Task: estimate the HSE06 result for Nb substituting for Ti (6-fold site) in Ti₂Ni (Fd3̄m) (substituted fraction x = 1/16).
Answer: near-Fermi-level density of states (DOS, window half-width ≈ 0.4 eV) 0.565 states/eV per atom

Q: What does HSE06 give for Sc substituting for Ta in Cu3Au-type TaIr₃ (substituted fraction x = 1/8)?
A: The near-Fermi-level density of states (DOS, window half-width ≈ 0.4 eV) is 0.256 states/eV per atom.

Task: estimate the r²SCAN result for Mg substituting for Cu in Cu2GeS2Se (Imm2) (1 in 10).
Answer: near-Fermi-level density of states (DOS, window half-width ≈ 0.4 eV) 0.107 states/eV per atom

Task: estimate the HSE06 result for HfZr₂MoC₄ (R3m).
Answer: near-Fermi-level density of states (DOS, window half-width ≈ 0.4 eV) 0.169 states/eV per atom

Q: What does HSE06 give for O substituting for N in LaNiSiN (P4/nmm) (1 in 8)?
A: The near-Fermi-level density of states (DOS, window half-width ≈ 0.4 eV) is 0.344 states/eV per atom.

Q: What does TM give for Pt substituting for Fe (next to 8 Fe) in Fe₃Ge (Fm3̄m) (16.7% Pt substitution)?
A: The near-Fermi-level density of states (DOS, window half-width ≈ 0.4 eV) is 0.685 states/eV per atom, the spin polarization near E_F is -24.74 %, the net spin magnetization integrated over the cell is 11.34 μ_B and the largest on-site spin moment is 2.337 μ_B.

Task: estimate the SG4 result for a neutral vacant Cu site in AuCu₂Sn₃ (R3̄c) (cell size N_atoms = 24).
Answer: near-Fermi-level density of states (DOS, window half-width ≈ 0.4 eV) 0.360 states/eV per atom

Task: estimate the HSE06 result for Al substituting for Pt in L12 Pt3Sn (Pm-3m) (1 in 24).
Answer: near-Fermi-level density of states (DOS, window half-width ≈ 0.4 eV) 0.248 states/eV per atom

Task: estimate the r²SCAN result for Cd substituting for Pd in La₂CoPdC (P4/mmm) (substituted fraction x = 1/6).
Answer: near-Fermi-level density of states (DOS, window half-width ≈ 0.4 eV) 0.520 states/eV per atom

Task: estimate the GGA-PBEsol result for Y₃PdAg₂ (P3̄m1).
Answer: near-Fermi-level density of states (DOS, window half-width ≈ 0.4 eV) 0.721 states/eV per atom

Q: What does GGA-PBEsol give for a neutral vacant Hf site in HfTa₂Si₂ (P4/mbm) (cell size N_atoms = 30)?
A: The near-Fermi-level density of states (DOS, window half-width ≈ 0.4 eV) is 0.356 states/eV per atom.

Q: What does HSE06 give for a neutral vacant B site (site 3 of 3) in TiTaB₃ (Cmcm) (cell size N_atoms = 50)?
A: The near-Fermi-level density of states (DOS, window half-width ≈ 0.4 eV) is 0.146 states/eV per atom.